- ordered Sn0.375Ge0.375Si0.25 (P3m1, #156): PBEsol cell volume per atom 26.2 Å3/atom
- ordered Mg0.5Hg0.25Zn0.25Te (Pmm2, #25): HSE06 cell volume per atom 32.9 Å3/atom
- PdRh2Zr (P4/mmm, #123): r2SCAN-L cell volume per atom 15.7 Å3/atom
- ordered In0.25Al0.75N (Amm2, #38), +3% biaxial strain in the (001) plane: r²SCAN cell volume per atom 11.9 Å3/atom